According to r²SCAN on HSE06 geometries, the Si_{As}-Ga_{As} associate in As1 Ga1 (charge 0, spin 1/2, about C1 symmetry, nucleus: Ga with 1 Ga at 2.39 Å and 3 As at 2.43 to 2.49 Å, 2.39 Å from the atom with the most spin) (remark: sensitive to the k-mesh; rough, as it's sensitive to the k-mesh; the isotropic part lacks core polarization; in a test radical the isotropic part was over 25% off the all-electron value) has an isotropic ⁶⁹Ga hyperfine coupling a of -48.3 MHz and an axial ⁶⁹Ga hyperfine coupling b (A∥ = a + 2b) of -1.19 MHz.

At the HSE06 level, the Zn_{Ga}-Zn_{Ga} associate in β-Ga2O3 (charge -1, spin 1/2, on the Ga site with 4 O at a mean 1.84 Å and the Ga site with 4 O at a mean 1.84 Å, about Cs symmetry, nucleus: Ga with 6 O at 1.95 to 2.02 Å, 3.46 Å from the atom with the most spin) (remark: the isotropic part lacks core polarization) shows an isotropic ⁶⁹Ga hyperfine coupling a of -7.21 MHz and an axial ⁶⁹Ga hyperfine coupling b (A∥ = a + 2b) of 0.43 MHz.

According to PBEsol, niobium impurity at the CSL Σ3 (112)[1-10] symmetric tilt boundary in face-centred cubic rhodium (solute coverage of one atom per 0.71 nm²) (remark: only its sign in r2SCAN was checked against measurements) has a Rice-Wang change in the work of separation per solute atom (negative if embrittling) (solute at its most stable site on either fracture surface) of -0.29 eV.

At the r²SCAN-D4//ωB97X-D3(BJ) level, the gas-phase dissociative ionization e⁻ + TeH(NHtBu) → TeH + NHtBu⁺ (rearranged) + 2 e⁻ (remark: not checked against measurements) shows a thermochemical threshold energy at 0 K of 6.79 eV.

At the ωB97M-V//ωB97X-D3(BJ) level, the gas-phase formation of PtHCl(CO)2 and GeH3Cl from PtCl2(CO)2 and GeH4 via ligand exchange (remark: not checked against measurements) shows a transition-state enthalpy at 298 K (relative to the separated reactants, singlet path, step 1 of 2) of 97.1 kJ/mol.

At the r2SCAN level, La/H co-substituted polar orthorhombic ZrO2, La at 3.12% of the cation sublattice and H at 1.56% of the anion sublattice (stress-free, one SQS (Zr31LaO63H), homogeneous switching, polar layers become spacers and spacers become polar) (remark: not checked against measurements) shows a switching barrier of 47.2 meV per formula unit, an energy of the reversed state relative to the start, with the dopants left in place of 14.3 meV per formula unit and a spontaneous polarization (half the charge switched along c) of 49.4 μC/cm².

According to PBEsol on HSE06 geometries, Ti_{Hf} in polar orthorhombic HfO2 [Pca2_1, orthorhombic] (charge -1, spin 1/2, about C1 symmetry, nucleus: Hf with 7 O at 2.05 to 2.27 Å, 3.54 Å from the atom with the most spin) (remark: hardly checked against measurements for such a metal; the electron may be partly the host's own; the isotropic part lacks core polarization) has an isotropic ¹⁷⁷Hf hyperfine coupling a of 5.78 MHz and an axial ¹⁷⁷Hf hyperfine coupling b (A∥ = a + 2b) of 0.21 MHz.

At the r2SCAN level, oxygen-doped 3C-SiC (F-43m) with [O_Si] = 7.6×10²⁰ cm⁻³ (1.56% of that sublattice) (periodic array of neutral dopants, at the undoped r2SCAN lattice, lowest competing form, site symmetry 3m) (remark: not checked against measurements) shows an energy relative to the preferred form with site symmetry mm2 of 0.44 eV, a mean nearest-neighbor distance of O of 2.002 Å, a shortest nearest-neighbor distance of O of 1.503 Å, a longest nearest-neighbor distance of O of 2.168 Å and a displacement of O from the lattice site of 0.34 Å.

At the PBEsol level, the band of the O-H stretch of OH bonded to Si (one mode per cell) at the reacting site before the step O-Ru(C5H5)* + HCOOH → O-Ru(O2CH)* + CpH (earlier: RuCp2 binds at O-H and loses Cp as CpH) on Q³ α-cristobalite SiO2(101) surface (4.9 SiOH nm⁻²) (simulation cell of 1.6 nm²) (remark: not checked against measurements; rough, from few k-points) shows an infrared intensity (per cell, summed over both in-plane directions) of 360 km/mol.

According to r2SCAN, an O atom (bonded to 1 Ga and 2 Zn; 3.68 Å from the defect) at an O vacancy (charge 0; the missing O was bonded to 1 Ga and 3 Zn; nearest metals Zn at 1.4 Å, Ga at 1.7 Å, Zn at 2.5 Å, Zn at 2.7 Å and Zn at 2.8 Å) in amorphous Ga-Zn oxide (Ga:Zn = 1:2) (remark: such values missed their lab check; a learned potential made the glass) has a quadrupole coupling C_Q of ¹⁷O of 4.65 MHz and a field-gradient asymmetry η of 0.36.

According to RPBE//rev-vdW-DF2, adsorbed CH3CC on the Al/Cu-terminated (001) facet of the η2 phase of CuAl (lattice parameters a > c > b) (remark: the same calculation in rev-vdW-DF2 missed its lab check) has a formation energy (against CH4(g) and H2(g)) of 4.52 eV.

At the r²SCAN+rVV10 level, antipolar Pbca-ZrO2 with 12.5% of the host cations replaced by gadolinium and 3.12% of the oxygen sites left vacant to compensate (epitaxially strained to the (111) plane of the polar phase at +2% biaxial strain, in its own lowest-energy orientation, single Zr28Gd4O62 SQS) (remark: not checked against measurements) shows a shortest edge of the pseudocubic cell of 5.139 Å, a middle edge of the pseudocubic cell of 5.198 Å and a longest edge of the pseudocubic cell of 5.304 Å.

According to r2SCAN, a CuInP2S6-type monolayer of AgAlP2Se6 (polarization up, relaxed from polar initial positions) (remark: not checked against measurements; it has no polar well) has a valence band maximum relative to the vacuum above of -5.720 eV and a conduction band minimum relative to the vacuum above of -3.862 eV.

According to r2SCAN, As-doped ZnO (P63mc, 6.25% of Zn sites substituted, 2.6×10²¹ cm⁻³) (q = 0 dopants in a periodic supercell, undoped-host r2SCAN lattice parameters, site symmetry C_s, scalar-relativistic) (remark: the same calculation in HSE06 missed its lab check) has a computed change in the band gap (undoped host with as many electrons in jellium) of -0.057 eV, a rise of the absorption edge (undoped host with as many electrons in jellium) of 1.958 eV, an optical effective mass (undoped host with as many electrons in jellium) of 0.583 m_e and a unscreened plasma energy (undoped host with as many electrons in jellium) of 2.50 eV.

According to LAK on r²SCAN geometries, an O atom (bonded to 1 In, 1 Ga and 2 Zn at 1.84 to 2.33 Å) in a-In–Ga–Zn–O with cation ratio In:Ga:Zn = 2:1:2 (non-defective cell, melt-quench realization 5) (remark: such values missed their lab check; a learned potential made the glass) has a quadrupole coupling C_Q of ¹⁷O of 3.86 MHz.

According to PBEsol on HSE06 geometries, Fe_{Ge} in Ge (at the measured lattice, charge -2, spin 2, about D2d symmetry) (remark: another electronic state than HSE06's) has a net spin on all the Fe atoms of 3.04 electrons and a net spin on all the Ge atoms of 0.96 electrons.

According to RPBE//rev-vdW-DF2, CC(O)CC(O)O_ads on iridium (100) (remark: the same calculation in rev-vdW-DF2 missed its lab check) has a formation energy (against CH4(g), H2O(g) and H2(g)) of 7.53 eV.

At the r²SCAN with HSE06 band edges + a polaron self-interaction correction level, K on Al's site in InAl3As4 [P-43m] (an ordered alloy, with the pure elements as reservoirs) (remark: not converged with the cell's size; not checked against measurements) shows a formation energy with Fermi level in mid gap of 3.10 eV and a most stable charge with Fermi level in mid gap of -1 e.

According to DD-PBE0 on HSE06 geometries, the Nb_{Zr}-La_{Zr} associate in baddeleyite (ZrO2) (charge -1, spin 1/2, about C1 symmetry, nucleus: O with 1 Nb at 2.04 Å and 2 Zr at 2.10 to 2.14 Å, 2.04 Å from the atom with the most spin) has an isotropic ¹⁷O hyperfine coupling a of 3.15 MHz, an axial ¹⁷O hyperfine coupling b (A∥ = a + 2b) of -3.65 MHz, a quadrupole coupling eQVzz/h of ¹⁷O of -1.66 MHz and a net spin on the atom (in its Voronoi cell) of 0.031 electrons.

At the one-shot HSE06 on r²SCAN+rVV10 orbitals and geometries level, a free-standing (011) film of 8 cation layers cut from polar orthorhombic (Pca21) Hf0.5Zr0.5O2 (polar axis c, Hf and Zr in alternate planes, with 3 × (O added as a peroxide) on each face per 37 Å² cell) (remark: not checked against measurements; the k-mesh can miss a band edge) shows an ionisation energy (polarization's positive face) of 7.50 eV, an ionisation energy (polarization's negative face) of 8.67 eV, an electron affinity (polarization's positive face) of 3.17 eV, an electron affinity (polarization's negative face) of 4.34 eV and a computed band gap (counting any surface states) of 4.33 eV.

At the r²SCAN+rVV10 level, the reaction Y-O + H2 → Y-H + H-O of one molecule with one Y-O bond in Y2O3 in non-crystalline form (saddle-point configuration, one Y–O bond (2.29 Å) picked for low saddle-point energy, attacked Y bound to 6 O, leaving O shared by 3 Y, angles of 104° and 151° with this bond) (remark: a learned potential made the glass; the attacked bond doesn't fully break) shows a Bader charge of the attacked Y of 2.21 e, a Bader charge of the leaving O of -1.38 e, a Bader charge of the molecule's attacking H of -0.38 e and a Bader charge of the transferred H of 0.27 e.

According to r2SCAN, a Zn atom (bonded to 5 O; 3.57 Å from the defect) at interstitial H (charge -1; as H on metal; nearest metals Ga at 1.5 Å, Ga at 2.5 Å, Ga at 2.8 Å, Ga at 3.0 Å and Ga at 3.1 Å) in a-Ga-Zn-O (cation ratio Ga:Zn = 2:1) (remark: such values missed their lab check; a learned potential made the glass; usually not the lowest form at this charge) has a quadrupole coupling C_Q of ⁶⁷Zn of -15.1 MHz and a field-gradient asymmetry η of 0.41.

According to r2SCAN, InAs (F-43m) with Sn on 6.25% of the As sites (1.1×10²¹ cm⁻³) (periodic array of neutral dopants, at the undoped r2SCAN+rVV10 lattice) (remark: not checked against measurements) has a mean linear lattice strain if the cell were freed of 0.473 %, a linear lattice strain per dopant density of 4.26 Å³ and a computed change in the band gap from the dopants' lattice strain alone of -0.078 eV.

According to r²SCAN molecular dynamics, one impact of a neutral 25 eV Ar atom on reconstructed F-terminated amorphous Al2O3 (0° incidence, aimed 0.1 Å from the midpoint of the widest opening between the uppermost atoms, line of flight 0.39 Å from an Al atom lying 1.4 Å beneath the top and 1.55 Å from an O atom lying 0.9 Å beneath the top, T_slab = 0 K, depths below the topmost host atom (negative above)) (remark: one trajectory, not a mean; a learned potential made the glass) has a gain in potential energy (at 55.5 fs) of 14.19 eV, a gain in potential energy (at 76.1 fs) of 14.89 eV, a gain in potential energy (at 118.1 fs) of 12.62 eV, a gain in potential energy (at 138.3 fs) of 10.20 eV, a gain in potential energy (at 158 fs) of 9.63 eV and a gain in potential energy (at 199.7 fs) of 9.54 eV.